Computed values

| crystal | space group | functional | remark | result | measured |
|---|---|---|---|---|---|
| MnW₄B₅ | Cmcm, orthorhombic | r2SCAN meta-GGA | the magnetic order is undecided | maximum magnetic moment on an individual atom 2.33 Bohr magnetons; saturation magnetization 0.27 T; magnitude of the spin polarization at the Fermi level 6 %; ferromagnetic stabilization energy relative to the lowest competing magnetic order 0.0 meV per magnetic atom | - |
| VFe₂O₄ | Cmmm, orthorhombic | r2SCAN+U | - | maximum magnetic moment on an individual atom 3.40 Bohr magnetons; saturation magnetization 0.15 T; ferromagnetic stabilization energy relative to the lowest competing magnetic order -36 meV per magnetic atom | VFe2O4 (spinel, Fd-3m): saturation moment per atom 0.103 μB |
| TaGdC₂ | R3̄m, rhombohedral | r2SCAN meta-GGA | - | maximum magnetic moment on an individual atom 6.92 Bohr magnetons; saturation magnetization 0.00 T; magnitude of the spin polarization at the Fermi level 0.0 %; ferromagnetic stabilization energy relative to the lowest competing magnetic order -3 meV per magnetic atom | - |
| PdFeKF₆ | P4mm, tetragonal | HSE06 hybrid DFT | - | maximum magnetic moment on an individual atom 3.98 Bohr magnetons; saturation magnetization 0.00 T | - |
| Mn₃BeO₄ | I4̄2m, tetragonal | r2SCAN+U | - | maximum magnetic moment on an individual atom 4.02 Bohr magnetons; saturation magnetization 0.00 T; ferromagnetic stabilization energy relative to the lowest competing magnetic order -189 meV per magnetic atom | - |
| IrOF₄ | C222₁, orthorhombic | r2SCAN+rVV10 | - | maximum magnetic moment on an individual atom 0.89 Bohr magnetons; saturation magnetization 0.00 T; ferromagnetic stabilization energy relative to the lowest competing magnetic order -178.6 meV per magnetic atom | - |
| U₂PbO₄Cl₄ | C2/m, monoclinic | r2SCAN+rVV10 | - | maximum magnetic moment on an individual atom 0.87 Bohr magnetons; saturation magnetization 0.00 T; ferromagnetic stabilization energy relative to the lowest competing magnetic order -13 meV per magnetic atom | - |
| ordered TaTe₀.₅Se₁.₅ | R3m, rhombohedral | rev-vdW-DF2 | the magnetic order is undecided | maximum magnetic moment on an individual atom 0.10 Bohr magnetons; saturation magnetization 0.02 T; magnitude of the spin polarization at the Fermi level 1 %; ferromagnetic stabilization energy relative to the lowest competing magnetic order -1 meV per magnetic atom | - |